{"compound": "Ba2SrHfTi2O9", "space_group": "Cmmm", "system": "-2% biaxial strain in the (001) plane", "method": "DFT (r2SCAN)", "remark": "doubtful", "energy relative to the unstrained cell [meV/atom]": 13.42}
{"compound": "rhombohedral BiFeO₃", "space_group": "R3c", "method": "DFT-PBEsol", "lattice constant a [Å]": 5.544, "lattice constant c [Å]": 13.65, "density [g/cm³]": 8.580, "mean distance to the nearest neighbour [Å]": 2.007, "shortest distance from Fe to its first shell of neighbours [Å]": 1.934, "longest distance from Fe to its first shell of neighbours [Å]": 2.111, "measured": "a = 5.58, c = 13.874 Å (rhombohedral R3c, powder, XRD Rietveld), density = 8.33 g/cm³ (rhombohedral R3c, powder, X-ray density, XRD Rietveld)"}
{"compound": "WMo", "space_group": "Cmmm", "method": "DFT-PBEsol", "volume [Å³ per atom]": 15.4}
{"compound": "Bi₂Se₂Te", "system": "free-standing 2D crystal, +1.5% biaxial strain in its plane", "method": "DFT-PBE", "mean distance to the nearest neighbour [Å]": 2.982, "height between the outermost atoms [Å]": 7.191, "shortest distance from Te to its first shell of neighbours [Å]": 3.278, "longest distance from Te to its first shell of neighbours [Å]": 3.278}